Computed values

[DFT-r2SCAN] rhombohedral AlZn₂Ag (R3m): minimum Zn–Zn interatomic distance = 2.66 angstrom, NN Zn–Al separation = 2.72 angstrom, NN Ag–Zn separation = 2.76 angstrom
[DFT-r2SCAN] Y2Cu5Ga5 (Pmmm): NN Cu–Ga separation = 2.46 angstrom, minimum Ga–Ga interatomic distance = 2.62 angstrom, NN Y–Ga separation = 2.92 angstrom
[r²SCAN+rVV10] triclinic C₁₉H₂₄N₄O₃ (P1): NN H–N separation = 1.02 angstrom, NN C–H separation = 1.08 angstrom, NN C–O separation = 1.22 angstrom, NN C–N separation = 1.33 angstrom, minimum C–C interatomic distance = 1.39 angstrom
[DFT-r2SCAN] V6PdGa (Pm-3): minimum V–V interatomic distance = 2.39 angstrom, NN V–Ga separation = 2.68 angstrom, NN V–Pd separation = 2.68 angstrom
[DFT-r2SCAN] Na3PaU2N6 (C2/m): NN U–N separation = 2.28 angstrom, NN Pa–N separation = 2.30 angstrom, NN Na–N separation = 2.67 angstrom
[DFT-r2SCAN] orthorhombic RuScY₂ (Pnma): NN Sc–Ru separation = 2.54 angstrom, NN Y–Ru separation = 2.88 angstrom
[DFT-r2SCAN] orthorhombic Zn₂PdIr₂MgY₃ (Amm2): NN Pd–Zn separation = 2.65 angstrom, NN Mg–Pd separation = 2.66 angstrom, NN Ir–Zn separation = 2.73 angstrom, NN Y–Pd separation = 2.83 angstrom, NN Y–Ir separation = 2.89 angstrom
[DFT-r2SCAN] orthorhombic Ag₅Ca₆Ge (Cmmm): NN Ca–Ge separation = 3.12 angstrom, NN Ca–Ag separation = 3.15 angstrom
[DFT-r2SCAN] Ca4AgInN2 (Amm2): NN Ca–N separation = 2.37 angstrom, NN Ag–In separation = 2.79 angstrom
[DFT-r2SCAN] tetragonal TiZr₂HfN (P4/mmm): NN Ti–N separation = 2.06 angstrom, NN Zr–N separation = 2.30 angstrom, NN Hf–Zr separation = 3.09 angstrom
[DFT-r2SCAN] Zr3Rh4Zn (R-3m): NN Zr–Rh separation = 2.70 angstrom, NN Rh–Zn separation = 2.82 angstrom
[r²SCAN+U] TaVO4 (Cmmm): NN Ta–O separation = 1.96 angstrom, NN V–O separation = 2.01 angstrom
[DFT-r2SCAN] monoclinic OsSeS (P2₁/c): NN Os–S separation = 2.35 angstrom, NN Os–Se separation = 2.45 angstrom
[DFT-r2SCAN] orthorhombic CoHoGe (Pnma): NN Co–Ge separation = 2.47 angstrom, NN Ho–Co separation = 2.85 angstrom
[DFT-r2SCAN] tetragonal Al₄Ru₅Ti (P4/mmm): NN Ru–Al separation = 2.58 angstrom, NN Ti–Ru separation = 2.61 angstrom
[DFT-r2SCAN] tetragonal CuMnSrAs₂ (I-4m2): NN Cu–As separation = 2.49 angstrom, NN Mn–As separation = 2.49 angstrom, NN Sr–As separation = 3.33 angstrom
[DFT-r2SCAN] hexagonal Cu₆PdNi₂ (P-6m2): minimum Cu–Cu interatomic distance = 2.39 angstrom, NN Ni–Cu separation = 2.49 angstrom, minimum Pd–Pd interatomic distance = 2.54 angstrom
[DFT-r2SCAN] tetragonal PdVHf₂ (P4/mmm): NN Hf–V separation = 2.85 angstrom, NN Hf–Pd separation = 2.88 angstrom
[DFT-r2SCAN] tetragonal TmBa₂O₃F (P4/nmm): NN Tm–O separation = 2.13 angstrom, NN Tm–F separation = 2.49 angstrom, NN Ba–O separation = 2.53 angstrom
[r²SCAN+rVV10] orthorhombic LiH₂SI (Pmma): NN H–S separation = 1.35 angstrom, NN Li–S separation = 2.58 angstrom, NN H–I separation = 2.72 angstrom
[r²SCAN+rVV10] cubic N₂H₈NbCl₆ (Fm-3m): NN N–H separation = 1.03 angstrom, NN Nb–Cl separation = 2.42 angstrom
[r²SCAN+rVV10] monoclinic La₆Sb₂TeS₃ (C2/m): NN La–S separation = 2.96 angstrom, NN La–Sb separation = 3.19 angstrom, NN La–Te separation = 3.23 angstrom
[DFT-r2SCAN] orthorhombic In₄CuY (Cmcm): NN Cu–In separation = 2.62 angstrom, minimum In–In interatomic distance = 2.99 angstrom, NN Y–In separation = 3.16 angstrom
[DFT-r2SCAN] rhombohedral GaRhZr₆ (R-3): minimum Zr–Zr interatomic distance = 2.71 angstrom, NN Zr–Rh separation = 2.86 angstrom, NN Zr–Ga separation = 3.03 angstrom